DFT results

1. HfZrN2 (P-6m2, #187), (11-20) slab, 4.7 Å slab: r2SCAN work function 3.77 eV
2. RhCo (P-6m2, #187), (11-20) slab, 8.0 Å slab: PBE work function 4.41 eV
3. TaSSe (P63mc), sheet, 2 layers: PBE+D3(BJ) (remark: doubtful) work function 5.72 eV
4. tetragonal TiH2, (101) slab, 10.2 Å slab: PBE work function 4.13 eV
5. NbMoCr2N2 (P4mm), (110) surface, 4.2 Å film: PBE (remark: doubtful) work function 4.02 eV
6. half-Heusler ScAuSn (F-43m, #216), (110) slab, 11.3 Å slab: r2SCAN work function 4.21 eV
7. Hf3C2N (Immm, #71), (001) slab, 9.7 Å slab: PBE work function 3.45 eV
8. Zr3Si2, (100) surface slab, approx. thickness 11 Å, As instead of the outermost Si: LDA work function 3.46 eV
9. LiFeAs (P4/nmm, #129), (100) slab, 3.8 Å slab: PBE work function 4.16 eV
10. LiSbSe2, Bi substituting for Se (6-fold site) in a sheet, 1 in 16: PBEsol (remark: doubtful) work function 4.58 eV
11. WMoO6 (Amm2, #38), nanosheet, 1-layer slab: LDA (remark: doubtful) work function 8.96 eV
12. Ag2CuIn (P3m1, #156), (11-20) slab, 7.4 Å slab: r2SCAN work function 4.19 eV